Calculated properties

C3MoTi2 (#62), Sc incorporated on the Ti sublattice (Sc_Ti) (site 1 of 2), 1 in every 16 substituted / hybrid DFT (HSE06) / density of states within about 0.4 eV of the Fermi level: 0.233 states/eV per atom
In4Pd2Sc3 (#174), neutral Sc on the Pd site (Sc_Pd) (next to 3 In and 6 Sc), calculated in a cell of 27 atoms / mBEEF / density of states within about 0.4 eV of the Fermi level: 0.513 states/eV per atom
pentatantalum trisilicide (#69) / DFT (r2SCAN) / density of states within about 0.4 eV of the Fermi level: 0.336 states/eV per atom
Hf2IrMn (#225), neutral missing Mn atom (v_Mn), calculated in a cell of 32 atoms / DFT (r2SCAN) / density of states within about 0.4 eV of the Fermi level: 0.246 states/eV per atom
CoGa2Ir (#225), Fe incorporated on the Ir sublattice (Fe_Ir), 1 in every 8 substituted / DFT (r2SCAN) / density of states within about 0.4 eV of the Fermi level: 0.413 states/eV per atom / spin polarisation near the Fermi level: 19.54 % / largest spin moment on one atom: 1.520 μB
HfCoSi (Pnma), W substituting for Hf, 25% W / r2SCAN+rVV10 / density of states within about 0.4 eV of the Fermi level: 0.546 states/eV per atom
NiPt6W (#123), neutral missing Ni atom (v_Ni), calculated in a cell of 32 atoms / hybrid DFT (HSE06) / density of states within about 0.4 eV of the Fermi level: 0.484 states/eV per atom / spin polarisation near the Fermi level: -13.48 % / largest spin moment on one atom: 1.059 μB
CGaTa2 MAX phase (#194), Ag incorporated on the Ta sublattice (Ag_Ta), 1 in every 16 substituted / hybrid DFT (HSE06) / density of states within about 0.4 eV of the Fermi level: 0.276 states/eV per atom
Cu3MgNi2 (#12) / rev-vdW-DF2 / density of states within about 0.4 eV of the Fermi level: 0.623 states/eV per atom
tantalum heminitride (#162), F incorporated on the N sublattice (F_N) (site 1 of 2), 1 in every 9 substituted / hybrid DFT (HSE06) / density of states within about 0.4 eV of the Fermi level: 0.320 states/eV per atom
Co12TaTiW2 (#38), Hf incorporated on the W sublattice (Hf_W) (site 1 of 2), 1 in every 4 substituted / DFT (r2SCAN) / density of states within about 0.4 eV of the Fermi level: 0.814 states/eV per atom
ZrCoSi (Pnma) / r2SCAN+rVV10 / density of states within about 0.4 eV of the Fermi level: 0.652 states/eV per atom
distrontium copper trioxide (#71), Ru incorporated on the Cu sublattice (Ru_Cu), 1 in every 5 substituted / r2SCAN+D3(BJ) / density of states within about 0.4 eV of the Fermi level: 0.169 states/eV per atom / spin polarisation near the Fermi level: -45.73 % / net spin moment of the cell: 3.95 μB / largest spin moment on one atom: 1.770 μB
Al5Co2Ti (#10) / r2SCAN+rVV10 / density of states within about 0.4 eV of the Fermi level: 0.558 states/eV per atom
GeMn3 (#194), Ga incorporated on the Ge sublattice (Ga_Ge), 16.7% Ga substitution / MS2 (remark: doubtful: the cells may be in different spin or electronic states, so their differences needn't come from the stated change) / density of states within about 0.4 eV of the Fermi level: 0.756 states/eV per atom / spin polarisation near the Fermi level: 6.16 % / net spin moment of the cell: 28.45 μB / largest spin moment on one atom: 2.149 μB
Fe5Si3 (P63/mcm), Sb substituting for Fe (15-fold site), 1 in 20 / DFT (PBEsol) / density of states within about 0.4 eV of the Fermi level: 0.819 states/eV per atom / spin polarisation near the Fermi level: -32.63 % / largest spin moment on one atom: 1.812 μB
LiO9Ru2Sr3 (#147), Ba incorporated on the Sr sublattice (Ba_Sr) (site 1 of 2), 1 in every 9 substituted / r2SCAN+SOC / density of states within about 0.4 eV of the Fermi level: 0.568 states/eV per atom
Ni2Ti (#69) / MS-PBEl / density of states within about 0.4 eV of the Fermi level: 0.916 states/eV per atom
Ni7W (#187), neutral W on the Ni site (W_Ni) (site 3 of 3), calculated in a cell of 24 atoms / DFT (r2SCAN) (remark: doubtful: the average over energy may be far from the value at the Fermi level itself, and can even change the other way) / density of states within about 0.4 eV of the Fermi level: 1.114 states/eV per atom
AlHfPtRh (#119), Sc incorporated on the Hf sublattice (Sc_Hf), 1 in every 8 substituted / r2SCAN-L / density of states within about 0.4 eV of the Fermi level: 0.345 states/eV per atom
Pt8Ti (#139), Au incorporated on the Pt sublattice (Au_Pt) (next to 11 Pt and 1 Ti), 6.25% Au substitution / DFT (r2SCAN) / density of states within about 0.4 eV of the Fermi level: 0.772 states/eV per atom
NiAgAl2 (P4/mmm), neutral Ni-on-Ag antisite, 32-atom cell / SOGGA / density of states within about 0.4 eV of the Fermi level: 0.304 states/eV per atom
MgRh4Zr3 (#166), neutral missing Mg atom (v_Mg), calculated in a cell of 32 atoms / HISS / density of states within about 0.4 eV of the Fermi level: 0.521 states/eV per atom
Si4Sn3 (#12), neutral Sn on the Si site (Sn_Si) (site 4 of 4), calculated in a cell of 42 atoms / mTASK / density of states within about 0.4 eV of the Fermi level: 0.004 states/eV per atom
LaPtAl (Pnma) / optB88-vdW / density of states within about 0.4 eV of the Fermi level: 0.535 states/eV per atom
Mg2Rh2Sr (#139), Li incorporated on the Mg sublattice (Li_Mg), 1 in every 10 substituted / DFT (PBEsol) / density of states within about 0.4 eV of the Fermi level: 0.689 states/eV per atom
Au5Sn (R32), Be substituting for Sn, 1 in 4 / HISS / density of states within about 0.4 eV of the Fermi level: 0.220 states/eV per atom
B20 nickel monosilicide (#198), As incorporated on the Ni sublattice (As_Ni), 1 in every 16 substituted / hybrid DFT (HSE06) / density of states within about 0.4 eV of the Fermi level: 0.216 states/eV per atom
AlB2-type tantalum diboride / DFT (LDA) / density of states within about 0.4 eV of the Fermi level: 0.337 states/eV per atom
In2La4O (#139) / vdW-DF-cx / density of states within about 0.4 eV of the Fermi level: 0.981 states/eV per atom
Ca4PSn (#123), Bi incorporated on the Sn sublattice (Bi_Sn), 1 in every 4 substituted / DFT (LDA) / density of states within about 0.4 eV of the Fermi level: 0.574 states/eV per atom
AsMnRb (#129), neutral Mn on the As site (Mn_As), calculated in a cell of 24 atoms / DFT (r2SCAN) (remark: doubtful: this method may have relaxed the cell to another structure than the given one) / density of states within about 0.4 eV of the Fermi level: 0.407 states/eV per atom / spin polarisation near the Fermi level: -3.98 % / net spin moment of the cell: 3.852 μB / largest spin moment on one atom: 3.794 μB